TiAg3LiSe2S2 (No. 35)
functional: PBEsol+U
remark: doubtful: the cell and its end members may not have kept one structure
energy of mixing from LiAg3TiSe4 and LiAg3TiS4 in the P-43m structure: -1.44 meV/atom